formula, system, functional, remark, ΔE_f (reference: Ru(s)) [eV], change in E_ads with respect to the pristine surface (positive = less strongly bound) [eV]
atomic Ru adsorbed on Ru(0001) precovered with 5.9 N per nm², 1.02 nm² cell, rev-vdW-DF2, this method missed its lab check on clean surfaces, 1.67, 0.34